CdSiN2 (I-42d) (-1.2% biaxial strain in the (001) plane) was studied in hybrid DFT (HSE06), where its lattice constant a equals 4.737 angstrom, its unit-cell parameter c equals 8.311 angstrom, its crystallographic density D$_x$ equals 6.001 g/cm3, its average nearest-neighbor distance equals 1.873 angstrom, its distance from cadmium to the closest atom in its first coordination shell equals 2.262 angstrom and its distance from cadmium to the furthest atom in its first coordination sphere equals 2.262 angstrom.
Within DFT (r2SCAN), Zr2Ni4GaSb (P-3m1) (+2% uniaxial strain along [1-100], other dimensions held) is found to have an average nearest-neighbor distance of 2.541 angstrom, a distance from antimony to the closest atom in its first coordination shell of 2.537 angstrom and a distance from antimony to the furthest atom in its first coordination sphere of 2.550 angstrom.
Ga$_4$AlBAs$_6$ (P3m1, trigonal) (using the Ga$_4$AlBP$_6$ cell parameters) was studied in hybrid DFT (HSE06), where its calculated lowest direct band-gap energy E$_{dir}$ equals 0.981 eV.
Within hybrid DFT (HSE06), LiVIrAl (F-43m, cubic) (using the LiTaIrAl cell parameters) is found to have a calculated lowest direct band-gap energy E$_{dir}$ of 1.118 eV.
lanthanum lutetium arsenide (La5LuAs6) (No. 12) was studied in SevenNet-0 (machine-learned potential) (remark: without LO-TO splitting), where its highest phonon wavenumber at q = 0 (without LO–TO splitting) equals 160 cm⁻¹.
Within DFT (PBEsol), Ta$_3$Mo$_4$ (R3m, rhombohedral) is found to have a volume per atom of 16 Å³/atom.
W$_4$PdGaS$_8$ (F-43m, cubic) was studied in hybrid DFT (HSE06), where its calculated bandgap energy equals 0.0 eV.
AgCuAu$_2$Sn$_2$ (Immm, orthorhombic) was studied in SCAN, where its DOS near E$_F$ (about ±0.2 eV) equals 0.307 states/eV per atom.
Within PET-OMat-S (machine-learned potential), W$_2$InC (P6$_3$/mmc, hexagonal) is found to have a bulk elastic modulus of 188 GPa.
Within HSE12, C$_7$H$_6$ClNO$_4$S (P-1, triclinic) (-1.5% [001] uniaxial strain, lateral dimensions fixed) is found to have a calculated lowest direct band-gap energy E$_{dir}$ of 4.002 eV.
Rb$_2$CdPbTe$_4$ (P4$_2$/mcm, tetragonal) was studied in sX-LDA (remark: doubtful: it includes the strain energy of another functional's geometry), where its energy relative to the ordered I-42m structure equals 52.35 meV per atom.
Within DFT (PBEsol), Mn2MoN (R3m) (-2% biaxial strain in the (11-20) plane) is found to have a unit-cell parameter c of 20.13 angstrom, a crystallographic density D$_x$ of 8.967 g/cm3, an average nearest-neighbor distance of 2.104 angstrom, a distance from nitrogen to the closest atom in its first coordination shell of 1.922 angstrom, a distance from nitrogen to the furthest atom in its first coordination sphere of 1.972 angstrom and a lattice strain Δd/d$_0$ of the (11-20) planes of 1.903 %.
V$_7$Ga$_2$O$_6$ (C2/m, monoclinic) (using the Ti$_7$Ga$_2$O$_6$ cell parameters) was studied in DFT (r2SCAN), where its average nearest-neighbor distance equals 2.064 angstrom and its average distance from the V site to its first coordination shell equals 2.033 angstrom.
Cu2B2SSe3 (P1) was studied in DFT (PBEsol) (remark: doubtful: it relaxed to a cell whose proportions differ from the given one's by over 8%), where its m$_e$* equals 0.43 m0.
Within DFT (PBEsol), CeSn (P63/mmc) is found to have a volume per atom of 32 Å³/atom.
Within DFT (PBEsol), RuCu4Al5 (C2/m) is found to have a calculated bandgap energy of 0.0 eV.
Within hybrid DFT (HSE06), AlNbO4 (P21212) (-1% biaxial strain in the (100) plane) is found to have a calculated lowest direct band-gap energy E$_{dir}$ of 4.099 eV.
W2Co3Cu (R-3m) was studied in DFT (r2SCAN), where its calculated bandgap energy equals 0.0 eV.
Within hybrid DFT (HSE06), BeHg4Se5 (I-4) (-1.6% biaxial strain in the (100) plane) is found to have a calculated bandgap energy of 0.6 eV.
Within AM05, Cs$_2$IrF$_6$ (Fm-3m, cubic) is found to have a net magnetic moment μ of 0.1 μ_B/atom.
C3H3BrN2O3 (P21/m) (+0.5% biaxial strain in the (100) plane) was studied in rVV10, where its m$_e$* equals 4.06 m0.
Within LDA+U, GdCoPb$_5$ (P4/mmm, tetragonal) (using the GdCoIn$_5$ cell parameters) is found to have a DOS near E$_F$ (about ±0.2 eV) of 0.607 states/eV per atom, a near-E$_F$ spin polarization of 6.90 % and a highest spin moment of any atom of 6.938 Bohr magnetons.
Within TASK, ordered CaSn$_{0.5}$Ge$_{0.5}$O$_3$ (I4/m, tetragonal) (using the Ca$_2$TiGeO$_6$ cell parameters) is found to have a threshold energy for strong absorption (10 per micrometer) of 5.981 eV, a spectral reflectance at 589 nm of 8.468 %, a RI at 589 nm of 1.821, a k at 589 nm of 0.000, a RI at 193 nm of 2.068 and a k at 193 nm of 0.190.
Within r2SCAN+D3(BJ), TaCdI$_4$ (C2/m, monoclinic) (remark: doubtful: the cells may be in different spin or electronic states, so their differences needn't come from the stated change) is found to have a mean Ta-site bond distance (CN = 6) of 2.814 angstrom.
SrMg$_6$Al$_2$ (P4/mmm, tetragonal) (-0.75% (001) biaxial strain) was studied in N12-SX, where its calculated bandgap energy equals 0.0 eV.
Within OFR2, NbCu$_2$Al (P4/mmm, tetragonal) is found to have a volume per atom of 14 Å³/atom.
YScO$_4$ (Cm, monoclinic) (+0.5% (001) biaxial strain) was studied in DFT (PBEsol) (remark: doubtful), where its m$_e$* equals 4.71 m0.
Fe$_2$PtAlC (P4/mmm, tetragonal) was studied in DFT (PBEsol), where its frequency of the lowest Γ-point optical mode (negative values denote imaginary frequencies) equals 31.32 cm⁻¹.
CaMg3Ge8O20 (Pm) was studied in DFT (PBEsol), where its volume per atom equals 10 Å³/atom.
Within hybrid DFT (HSE06), TiGa$_{12}$ (Im-3, cubic) is found to have a calculated bandgap energy of 0.0 eV.
Mn4IrPdNi2 (Cmmm) (at 10 GPa) was studied in DFT (PBEsol), where its DOS near E$_F$ (about ±0.2 eV) equals 1.345 states/eV per atom, its near-E$_F$ spin polarization equals 14.08 % and its highest spin moment of any atom equals 1.119 Bohr magnetons.
Within hybrid DFT (HSE06), Ga$_4$NP$_2$As (P3m1, trigonal) (remark: doubtful: it includes the strain energy of another functional's geometry) is found to have an E$_{form}$ of -0.3 eV/atom.